Calculated properties

With DFT-LDA, we obtain for SnO2 (Pnma, #62) (remark: doubtful: it includes the strain energy of another functional's geometry) an E_f of -1.86 eV atom⁻¹. Experiment gives SnO2 (rutile, P42/mnm) a formation enthalpy of -138.8 kcal/mol.
Calculations on Sn3STe5 (R3, #146) with rVV10 yield an E_f of -0.16 eV atom⁻¹.
With r2SCAN+D3(BJ), we obtain for Sb2SO6 (C2/c, #15) (remark: doubtful) a reciprocal of the direction-averaged inverse hole effective mass of 1.180 m₀.
Calculations on LiGeP2 (I-42d, #122) with r²SCAN yield a mean density of states in a window of roughly ±0.2 eV centred on EF of 0.725 states/eV per atom.
With GGA-PBEsol, we obtain for ZnHgCd2S4 (P3m1, #156) (remark: doubtful) an average ε∞ of 7.407 and a polarization-averaged long-wavelength refractive index of 2.722.
Calculations on PbSn3Cs4Sb4 (P3m1, #156) with HSE yield a calculated band gap of 0.48 eV.
Calculations on ordered Ga0.5Al0.5N (Pmmn, #59) with r²SCAN yield a cell length a of 2.922 angstrom, a b-axis length of 4.128 angstrom, a unit-cell edge length c of 5.855 angstrom, a crystallographic density Dx of 5.865 g/cc, a mean nearest-neighbor separation of 2.037 angstrom and a shortest Ga–neighbor distance in the first coordination shell of 2.064 angstrom.
With HSE, we obtain for ZnCd2Mg2Te5 (I-4m2, #119) a calculated min. direct gap of 2.173 eV.
With SCAN, we obtain for Mg6Ir2Au (P-3m1) a mean density of states in a window of roughly ±0.2 eV centred on EF of 0.381 states/eV per atom.
Calculations on GeSi8C (R3m, #160) (at 4 GPa) with r²SCAN yield a relative volume change of -3.618 %.
With GGA-PBEsol, we obtain for Ga3AlAs2Bi2 (P3m1, #156) (on the lattice of Ga3AlAs2Sb2) a calculated band gap of 0.00 eV.
With PET-MAD-S 1.6 (machine-learned potential), we obtain for ordered MgSe0.4Te0.6 (R3m, #160) an incompressibility of 40 GPa.